Relaxed structures from a DFT study of the aqueous cleavage of the Al-N bond of Al(OH)F(H2O)-NHAl(OH)2(H2O) (a cluster model of AlN) by acid hydrolysis with H3O⁺; 3 further explicit waters, hydrolysis

They can include metastable forms and fragments. Learned potentials proposed many of the starting structures.

The reactants' complex (2 Al, 1 F, 17 H, 1 N and 9 O atoms, charge +1, singlet), relaxed in B3LYP-D4 in a continuum of water:
30
pbc="F F F"
O 0.959 -3.894 0.18
Al 0.896 -2.154 0.081
O 0.737 -1.48 1.719
O 2.165 -1.391 -0.892
N -0.626 -1.383 -0.75
Al -0.793 0.596 -0.835
O -0.855 2.577 -0.87
O 0.191 0.886 0.799
F -1.759 0.629 -2.295
O 1.411 3.282 0.434
O -2.375 0.577 0.314
O 0.917 0.679 -1.8
O -1.876 -0.931 2.419
H 1.189 -4.395 -0.613
H 1.366 -1.712 2.416
H 3.098 -1.439 -0.648
H -2.407 -1.741 2.463
H -0.663 -1.7 -1.725
H -1.053 2.964 -1.738
H 0.832 1.631 0.84
H 0.535 0.094 1.309
H -1.477 -1.769 -0.33
H 2.237 3.379 -0.067
H 1.439 3.97 1.118
H -3.201 0.308 -0.117
H -2.273 0.006 1.14
H 1.546 -0.072 -1.527
H 0.854 0.664 -2.768
H -0.066 3.053 -0.507
H -0.949 -1.233 2.25

The products' complex (2 Al, 1 F, 17 H, 1 N and 9 O atoms, charge +1, singlet), relaxed in B3LYP-D4 in a continuum of water:
30
pbc="F F F"
O -0.671 -1.863 -3.212
Al -0.266 -1.107 -1.704
O -1.448 0.034 -1.037
O 1.32 -0.324 -1.816
N -0.103 -2.385 -0.268
Al 0.796 0.832 1.718
O -0.849 1.131 2.749
O -0.031 1.734 0.312
F 1.719 1.866 2.717
O 1.233 2.415 -1.896
O 2.279 0.507 0.49
O 0.665 -0.902 2.015
O -2.618 -0.306 1.444
H -1.524 -2.307 -3.308
H -2.06 0.46 -1.655
H 1.984 -0.742 -2.383
H -2.28 -0.238 0.517
H -0.981 -2.872 -0.062
H -1.624 0.639 2.328
H 0.532 2.12 -0.426
H -0.697 1.153 -0.189
H 0.596 -3.111 -0.456
H 2.132 2.771 -1.829
H 1.346 1.446 -2.057
H 1.996 0.128 -0.404
H 2.992 -0.058 0.826
H 0.19 -1.895 0.611
H 0.042 -1.177 2.701
H -1.132 2.052 2.867
H -3.538 -0.001 1.408

The products' complex (2 Al, 1 F, 17 H, 1 N and 9 O atoms, charge +1, singlet), relaxed in B3LYP-D4 in a continuum of water:
30
pbc="F F F"
O -1.697 -0.203 0.019
Al -0.001 -0.011 -0.874
O 0.715 -1.396 0.279
O -0.643 1.252 -2.019
N -0.464 -1.442 -2.222
Al -0.579 -0.262 3.386
O 1.46 1.999 -3.442
O 0.801 -1.215 2.834
F -0.801 -0.367 5.074
O 0.584 1.284 0.439
O -0.285 1.394 2.85
O 1.789 0.05 -1.692
O -1.983 -0.843 2.488
H -2.366 0.469 -0.181
H 0.786 -1.302 1.297
H -0.959 2.056 -1.585
H -2.285 -1.752 2.622
H 0.122 -2.282 -2.198
H 0.557 1.824 -3.04
H -1.822 -0.491 0.993
H 1.681 -1.017 3.182
H -1.432 -1.761 -2.128
H 1.527 1.505 0.478
H 0.214 1.354 1.391
H 0.53 -2.33 0.1
H -0.963 2.068 2.997
H -0.379 -1.065 -3.171
H 1.911 0.767 -2.377
H 2.582 0.013 -1.135
H 1.4 1.704 -4.364
